Calculations on Zn substituting for Ga in VRh$_3$Ga$_2$ in P4/mmm, No. 123 (1-in-8 replacement) with r2SCAN yield a substitution energy of 0.25 eV.
With HSE06, we obtain for Cd substituting for Mg in MgCN$_2$ (magnesium cyanamide) in R$\bar{3}$m, No. 166 (1-in-8 replacement) (remark: doubtful: it includes the strain energy of another functional's geometry) a substitution energy of 3.08 eV.
With r2SCAN+SOC, we obtain for Nb substituting for Ti (13-fold site) in Ti9In3O2 in P-3m1 (1 in 18) a substitution energy of 0.23 eV.
With r2SCAN, we obtain for Pb substituting for Sb in Cs3SbTe3 in R3m (1 in 4) a substitution energy of 0.42 eV.
With optB88-vdW, we obtain for Ba substituting for Sr in SrAuSi in P-3m1 (1 in 18) (remark: doubtful: it includes the strain energy of another functional's geometry) a substitution energy of 0.20 eV.
Calculations on S substituting for N (site 2 of 5) in Ga$_2$Al$_4$N$_5$As in Cm, No. 8 (1-in-10 replacement) with LDA (remark: doubtful: it includes the strain energy of another functional's geometry) yield a substitution energy of 1.37 eV.
With BEEF-vdW, we obtain for Si substituting for Ni in ilmenite nickel titanate (1-in-8 replacement) (remark: not the ground state; doubtful: it includes the strain energy of another functional's geometry) a substitution energy of -2.64 eV.
With r2SCAN, we obtain for As substituting for S (site 1 of 3) in TiPt$_4$S$_3$Se$_7$ in P3m1, No. 156 (1-in-9 replacement) (remark: doubtful: it includes the strain energy of another functional's geometry) a substitution energy of 0.47 eV.